Simulation summary

diamond cubic silicon, substitutional gold dopant complexed with a substitutional tin dopant, charge 0, spin 1/2, about Cs symmetry, nucleus: Si with 3 Si at 2.32 to 2.37 Å and 1 Au at 2.40 Å, with the most spin, mean of 2 alike by PBEsol on HSE06 geometries (remark: the isotropic part lacks core polarization) → isotropic hyperfine interaction with the ²⁹Si nucleus -63.3 MHz, axial component b of the ²⁹Si hyperfine tensor (A∥ = a + 2b) -17.9 MHz